| formula | symmetry | theory | constant-volume specific heat (Cv, 298 K) [kJ/(kg K)] |
|---|---|---|---|
| ZnMnSeS | R3m, no. 160 | DFT-r2SCAN | 0.401 |
| TiMnRhSi | F-43m, no. 216 | DFT-r2SCAN | 0.373 |
| BaPt(AsO4)2 | P-3, no. 147 | DFT-r2SCAN | 0.358 |
| eskolaite (Cr2O3) | - | r2SCAN+U | 0.576 |
| K2YF5 | Pnma, no. 62 | DFT-r2SCAN | 0.684 |
| Tb3NS3 | Pnma, no. 62 | DFT-r2SCAN | 0.265 |
| NaCrGe2O6 pyroxene | - | r2SCAN+U | 0.574 |
| half-Heusler ZrCoAs | - | DFT-r2SCAN | 0.306 |
| SrAu2O4 | I41/a, no. 88 | DFT-r2SCAN | 0.252 |
| Rb2YBiSe4 | P2/m, no. 10 | r2SCAN+rVV10 | 0.248 |
| RbGeBr3 | Pna21, no. 33 | r2SCAN+rVV10 | 0.307 |
| GdNbO4 | P2/c, no. 13 | DFT-r2SCAN | 0.365 |
| LiFeAs2O7 | C2, no. 5 | r2SCAN+U | 0.612 |
| Ba2As2O5 | P21/c, no. 14 | DFT-r2SCAN | 0.371 |
| HgZn2Se3 | Cc, no. 9 | r2SCAN+rVV10 | 0.252 |
| YIn3S6 | P21/m, no. 11 | DFT-r2SCAN | 0.368 |
| LiScSiO4 | Pnma | DFT-r2SCAN | 0.834 |
| Eu7Cl2F12 | P-6, no. 174 | DFT-r2SCAN | 0.354 |
| Zn2SnGeN4 | I-4, no. 82 | DFT-r2SCAN | 0.386 |
| CoRhF6 | P-1, no. 2 | r2SCAN+U | 0.590 |
| MgSeO3·2H2O | P21/c, no. 14 | DFT-r2SCAN | 0.837 |
| Na2GeTeO6 | P-31c, no. 163 | DFT-r2SCAN | 0.538 |
| CaCrF5 | C2/c | r2SCAN+U | 0.772 |
| ScIn(BO3)2 | R-3, no. 148 | DFT-r2SCAN | 0.565 |